Computed values

Task: estimate the DFT-PBEsol result for Ti on the Si site in dinickel silicide (Ni2Si) in Pnma (remark: not checked against measurements).
Answer: formation energy relative to the most stable Ti site in the extreme Ni-rich limit, where a native defect has zero formation energy 0.00 eV, formation energy relative to the most stable Ti site in the extreme Si-rich limit, where a native defect has zero formation energy 1.86 eV and E_f − E_f,min for Ti sites at mid-range chemical potentials 0.23 eV

Q: What does DFT (r2SCAN) give for Ti on the Ni site in nickel monoaluminide (NiAl) in Pm-3m (remark: not checked against measurements; it's magnetic in only some functionals)?
A: The formation energy relative to the most stable Ti site in the extreme Ni-rich limit, where a native defect has zero formation energy is 2.65 eV, the formation energy relative to the most stable Ti site in the extreme Al-rich limit, where a native defect has zero formation energy is 0.59 eV and the E_f − E_f,min for Ti sites at mid-range chemical potentials is 1.62 eV.

Q: What does DFT-PBEsol give for Ti on Mo's site in Mo3Al in Pm-3n (remark: not checked against measurements)?
A: The formation energy relative to the most stable Ti site in the extreme Mo-rich limit, where a native defect has zero formation energy is 0.64 eV, the formation energy relative to the most stable Ti site in the extreme Al-rich limit, where a native defect has zero formation energy is 0.00 eV and the E_f − E_f,min for Ti sites at mid-range chemical potentials is 0.00 eV.

Task: estimate the DFT (r2SCAN) result for Ti on Ni's site in Ni2Al3 in P-3m1 (remark: not checked against measurements).
Answer: formation energy relative to the most stable Ti site in the extreme Ni-rich limit, where a native defect has zero formation energy 2.51 eV, formation energy relative to the most stable Ti site in the extreme Al-rich limit, where a native defect has zero formation energy 1.52 eV and E_f − E_f,min for Ti sites at mid-range chemical potentials 2.01 eV

Q: What does RPBE give for Ti on the Ru site in ruthenium monosilicide (RuSi) in Pm-3m (remark: not checked against measurements; it's magnetic in only some functionals)?
A: The formation energy relative to the most stable Ti site in the extreme Ru-rich limit, where a native defect has zero formation energy is 1.97 eV, the formation energy relative to the most stable Ti site in the extreme Si-rich limit, where a native defect has zero formation energy is 0.00 eV and the E_f − E_f,min for Ti sites at mid-range chemical potentials is 0.73 eV.

Task: estimate the DFT (r2SCAN) result for Ti on Al's site in Ru2Al3 in I4/mmm (the 4e Al site) (remark: not checked against measurements).
Answer: formation energy relative to the most stable Ti site in the extreme Ru-rich limit, where a native defect has zero formation energy 0.23 eV, formation energy relative to the most stable Ti site in the extreme Al-rich limit, where a native defect has zero formation energy 0.23 eV and E_f − E_f,min for Ti sites at mid-range chemical potentials 0.23 eV

Task: estimate the DFT-PBEsol result for Ti on the Al site in scandium trialuminide (Al3Sc) in Pm-3m (remark: not checked against measurements; it's magnetic in only some functionals).
Answer: formation energy relative to the most stable Ti site in the extreme Al-rich limit, where a native defect has zero formation energy 2.93 eV, formation energy relative to the most stable Ti site in the extreme Sc-rich limit, where a native defect has zero formation energy 0.00 eV and E_f − E_f,min for Ti sites at mid-range chemical potentials 1.24 eV

Q: What does DFT-PBEsol give for Ti on Co's site in CoSi in P213 (remark: not checked against measurements; it's magnetic in only some functionals)?
A: The formation energy relative to the most stable Ti site in the extreme Co-rich limit, where a native defect has zero formation energy is 3.66 eV, the formation energy relative to the most stable Ti site in the extreme Si-rich limit, where a native defect has zero formation energy is 0.00 eV and the E_f − E_f,min for Ti sites at mid-range chemical potentials is 1.62 eV.

Q: What does RPBE give for Ti on Si's site in CoSi2 in Fm-3m (remark: not checked against measurements)?
A: The formation energy relative to the most stable Ti site in the extreme Co-rich limit, where a native defect has zero formation energy is 0.54 eV, the formation energy relative to the most stable Ti site in the extreme Si-rich limit, where a native defect has zero formation energy is 1.00 eV and the E_f − E_f,min for Ti sites at mid-range chemical potentials is 0.77 eV.

Task: estimate the DFT (r2SCAN) result for Ti on the Mo site in trimolybdenum silicide (Mo3Si) in Pm-3n (remark: not checked against measurements).
Answer: formation energy relative to the most stable Ti site in the extreme Mo-rich limit, where a native defect has zero formation energy 0.27 eV, formation energy relative to the most stable Ti site in the extreme Si-rich limit, where a native defect has zero formation energy 0.00 eV and E_f − E_f,min for Ti sites at mid-range chemical potentials 0.00 eV

Q: What does DFT-PBEsol give for Ti on Ir's site in IrAl in Pm-3m (remark: not checked against measurements)?
A: The formation energy relative to the most stable Ti site in the extreme Ir-rich limit, where a native defect has zero formation energy is 2.33 eV, the formation energy relative to the most stable Ti site in the extreme Al-rich limit, where a native defect has zero formation energy is 2.00 eV and the E_f − E_f,min for Ti sites at mid-range chemical potentials is 2.17 eV.